Q: What does r2SCAN give for C on Si's site next to a vacancy of Si in diamond cubic Si [Fd-3m] (charge -1, Cs symmetry, local vibrational mode: the highest of 2)?
A: The harmonic frequency is 785 cm⁻¹, the harmonic wavenumber for a supercell of 64 lattice sites with single-k-point sampling is 775 cm⁻¹ and the harmonic LVM frequency (defect carbon as ¹³C instead of ¹²C) is 760 cm⁻¹.

Task: estimate the HSE06 result for the point defect Si_{O} in zirconia [P42/nmc] (remark: an unsure finite-size correction; the host's gap may be too narrow).
Answer: (+6/+4) charge transition level above the VBM 4.55 eV and (+6/+4) charge transition level below the CBM 1.18 eV